formula & case & theory & remark & linear lattice strain per dopant density [Å³] & calculated change in the band gap from the dopants' lattice strain alone [eV] \\
\hline
heavily C-doped Si₃Ge (P-4m2) with 1.04% substitution on the Si sublattice (3.8×10²⁰ cm⁻³) & ordered alloy, periodic array of neutral dopants, site beside 4 Si, at the undoped r2SCAN lattice, site symmetry -42m & DFT (r2SCAN) & not checked against measurements; another form is close in energy, and other methods may prefer it & -8.16 & -0.021 \\